r²SCAN+rVV10 gives a tetragonal cesium tetrachloroplatinate(110) slab (No. 123) (top layer half a layer of Cs, then Cl, from the bulk band edges) an electron affinity of 2.12 eV.
r2SCAN predicts that a trigonal PdRb2C2(21-30) slab (No. 164) (top layer Rb, then PdC2, from the bulk band edges) has an electron affinity of 1.26 eV.
r2SCAN predicts that a tetragonal AlCu2BSe4(110) slab (No. 82) (top layer Se, then CuAl, from the bulk band edges) has an electron affinity of 3.39 eV.
HSE06 predicts that a triclinic RuP2O7(010) slab (No. 2) (top layer PO, then O and O, from the bulk band edges) has an electron affinity of 6.30 eV.
HSE06 gives an orthorhombic Cu3Er2RbS5(130) slab (No. 63) (top layer Cu, then Rb, from the bulk band edges) (remark: 4f levels left out) an electron affinity of 2.37 eV.
r2SCAN gives a rhombohedral sodium indate(10-11) slab (No. 166) (top layer half a layer of Na, then O, from the bulk band edges) an electron affinity of 2.55 eV.
HSE06 predicts that an orthorhombic scandium arsenate(112) slab (No. 63) (top layer O, then O, from the bulk band edges) has an electron affinity of 3.58 eV.
HSE06 gives a monoclinic CaSiP2O8(001) slab (No. 12) (top layer half a layer of Ca, then O, from the bulk band edges) an electron affinity of -1.67 eV.
HSE06 gives an orthorhombic Li2KBO3(100) slab (No. 62) (top layer K, then O, from the bulk band edges) an electron affinity of -0.55 eV.
r²SCAN+U gives a triclinic SnVO5P(010) slab (No. 2) (top layer half a layer of O, then V, from the bulk band edges) an electron affinity of 4.32 eV.
r2SCAN gives a rhombohedral BaZnC2O6(0001) slab (No. 148) (top layer half a layer of Zn, then CO3, from the bulk band edges) an electron affinity of 2.19 eV.
r²SCAN+rVV10 predicts that a tetragonal GaAgGeSe4(100) slab (No. 82) (top layer half a layer of Se, then half a layer of Se and AgGaGe, from the bulk band edges) has an electron affinity of 4.77 eV.
HSE06 gives an orthorhombic gold(III) oxide(010) slab (No. 43) (top layer O, then Au, from the bulk band edges) an electron affinity of 4.92 eV.
r²SCAN+rVV10 gives a rhombohedral DyNaSe2(10-14) slab (No. 166) (top layer DyNaSe2, then DyNaSe2, from the bulk band edges) (remark: 4f levels left out) an electron affinity of 3.10 eV.
r²SCAN+rVV10 predicts that a monoclinic C8HN4O2Rb(001) slab (No. 14) (top layer N, then C, from the bulk band edges) has an electron affinity of 5.12 eV.
r2SCAN predicts that a monoclinic MoGdO4Cl(100) slab (No. 12) (top layer O, then Cl and Mo, from the bulk band edges) has an electron affinity of 5.97 eV.
r²SCAN+rVV10 predicts that the (100) surface of SbF5 (C2/c) (ending in F over F and SbF, from the bulk band edges) has an electron affinity of 6.22 eV.
r2SCAN predicts that an orthorhombic Zn2BaO3(001) slab (No. 71) (top layer BaO, then Zn, from the bulk band edges) has an electron affinity of 0.85 eV.
HSE06 gives the (101) surface of SrIn2O4 (Pnma) (ending in O (out of InO) over O, In (out of InO) and Sr, from the bulk band edges) an electron affinity of 4.05 eV.
r2SCAN predicts that a double perovskite TaInSr2O6(10-1) slab (top layer O, then O and O, from the bulk band edges) has an electron affinity of 1.88 eV.
HSE06 gives an orthorhombic strontium hafnate(001) slab (No. 63) (top layer Sr2O2, then O, from the bulk band edges) an electron affinity of -0.59 eV.
HSE06 gives an orthorhombic Ag2GeTeS2(100) slab (No. 44) (top layer Ag2GeTeS2, then Ag2GeTeS2, from the bulk band edges) an electron affinity of 4.63 eV.
HSE06 gives the (110) surface of Zn2OSe (I-42d) (ending in Zn over OSe, from the bulk band edges) an electron affinity of 4.48 eV.
r2SCAN predicts that the (001) surface of BaBi2F8 (C2/m) (ending in half a plane of BaF2 over F, from the bulk band edges) has an electron affinity of 1.89 eV.
r2SCAN gives a fergusonite neodymium niobate(110) slab (top layer NdO, then O, from the bulk band edges) (remark: 4f levels left out) an electron affinity of 1.12 eV.
r2SCAN predicts that a tetragonal ZrBaN2(101) slab (No. 129) (top layer Ba, then N, from the bulk band edges) has an electron affinity of 1.19 eV.
r²SCAN+U predicts that a tetragonal NiGd2O4(110) slab (No. 139) (top layer half a layer of O, then Gd2NiO2, from the bulk band edges) has an electron affinity of 3.20 eV.
r²SCAN+U predicts that a Th2S3-type titanium(III) oxide(101) slab (top layer O, then O and TiO, from the bulk band edges) has an electron affinity of 3.81 eV.
HSE06 gives a tetragonal lutetium pyrosilicate(001) slab (No. 96) (top layer half a layer of Lu2Si2O2, then O, O, O, O, O, Lu2Si2O2, O, O, O, O, O, Lu2Si2O2, O, O, O, O, O and Lu2Si2O2, from the bulk band edges) an electron affinity of 0.30 eV.
HSE06 predicts that an orthorhombic FeCu2SiS4(010) slab (No. 31) (top layer Cu2S2, then SiS, from the bulk band edges) has an electron affinity of 3.39 eV.
HSE06 gives a tetragonal CdMgSi2P4(101) slab (No. 82) (top layer half a layer of P, then Cd, from the bulk band edges) an electron affinity of 3.40 eV.
HSE06 predicts that a tetragonal germanium dioxide(210) slab (top layer O, then O, Ge and O, from the bulk band edges) has an electron affinity of 5.97 eV.